{"compound": "the aqueous reaction H3PO4 + Ga(OH)2(OGaCl2(H2O))(H2O) → P(O)(OH)2(OGaCl2(H2O)) + Ga(OH)3(H2O)", "system": "undissociated molecules at 1 mol/L in pure water, no explicit solvent", "method": "LC-ωPBE-D3(BJ)/SMD//B3LYP-D4", "remark": "checked against only a few measurements", "Gibbs free energy change for the reaction at 25 °C [kJ mol⁻¹]": 10.3}
{"compound": "N-terminated rock-salt TaN(111) / C11b MoSi2(110) junction", "system": "stacking from bottom to top, 7:3 coincidence cell, strain ≤ 2.6%, close-packed rows rotated by 19° from one crystal to the next", "method": "DFT-r2SCAN", "remark": "an idealized interface; a layer is distorted or partly rebuilt", "bottom TaN net charge per area (Bader partitioning) [e/nm²]": 3.2, "net Bader charge per area of the upper MoSi₂ [e/nm²]": -3.2}